DFT results

crystal	symmetry	system	functional	remark	work function [eV]
tetragonal CrRh	P4/mmm, No. 123	(110) slab, 7.4 Å film	PBEsol	doubtful	4.73
SrCrF6	R-3m	(11-20) surface, 10.7 Å film	vdW-DF2	-	7.40
tetragonal Au3Mg2Ti	P4/mmm, No. 123	(101) slab, 6.0 Å film	LDA	-	3.72
triclinic Al2Cu8Ga	P-1, No. 2	(100) slab, 10.6 Å film	PBEsol	-	4.54
BIr	-	(100) thin film, about 8 Å thick, with Co for the outermost Ir	PBEsol	-	5.13
orthorhombic AuCaIn	Pnma, No. 62	(100) slab, 14.6 Å film	LDA	-	3.04
monoclinic CoMnNi2Pt2	P2/m, No. 10	(001) slab, 6.3 Å film	r2SCAN	-	4.90
trigonal Cu2Ir	P-3m1, No. 164	(0001) slab, 12.6 Å film	r2SCAN	-	5.18